Computed values

| compound | space group | case | functional | result |
|---|---|---|---|---|
| Ga3Al3P2Sb4 | P3m1 | - | HSE06 hybrid DFT | E_f -0.3 eV atom⁻¹ |
| In2Ga2S5Se | C2 | -4.5% uniaxial strain along [100] | DFT (PBEsol) | E_strain 11.44 meV atom⁻¹; uniaxial normal stress (compression negative) -4.166 GPa |